Calculated properties

Q: What does M05-2X give for trigonal Hf2ZrS4Se2 in P-3m1?
A: The calculated widest gap near the Fermi level is 3.220 eV and the calculated gap between filled and empty levels is 3.220 eV.

Q: What does HSE give for a neutral native Rb interstitial in hexagonal rubidium hexafluorogermanate in P63mc (cell size N_atoms = 36) (remark: doubtful: the moment doesn't fit the electron count, so bands are partly filled on this k-mesh)?
A: The calculated widest gap near the Fermi level is 6.704 eV, the calculated gap between filled and empty levels is 0.000 eV, the net spin moment of the cell is 0.500 μB and the largest spin moment on one atom is 0.269 μB.